Computed values

Crystal	Method	Work of separation [J/m^2]	Minimum interfacial distance [Å]	Interfacial dipole shift [eV]
osmium diantimonide (010) on a ruthenium diantimonide (010) substrate, fit 3	r2SCAN+rVV10	3.07	2.64	0.0208